Simulation summary

When HgPSe2S (P-1) is calculated with r2SCAN, the electron density-of-states effective mass is 0.56 mₑ, the electron effective mass in the lightest direction is 0.22 mₑ, the electron effective mass in the heaviest direction is 1.56 mₑ, the energy separation to the next conduction band at the CBM is 0.58 eV, the hole DOS mass is 2.11 mₑ and the minimum eigenvalue of the hole effective-mass tensor is 0.52 mₑ. When orthorhombic SrSnO₃ (Pnma) is calculated with r2SCAN, the electron density-of-states effective mass is 0.36 mₑ, the electron effective mass in the lightest direction is 0.33 mₑ, the electron effective mass in the heaviest direction is 0.40 mₑ, the energy separation to the next conduction band at the CBM is 3.16 eV, the hole DOS mass is 3.74 mₑ and the minimum eigenvalue of the hole effective-mass tensor is 1.92 mₑ.